Computed values

Q: What does HSE06+D3 give for a sheet of ordered HfS1.5Se0.5 (space group Pm) (number of layers: 1)?
A: The computed VBM–CBM gap is 1.7 eV.

Q: What does hybrid DFT (HSE06) give for Hg4CdSe4Te(100) (space group I-4m2) (4.4 Å thick film)?
A: The computed smallest direct gap is 1.836 eV.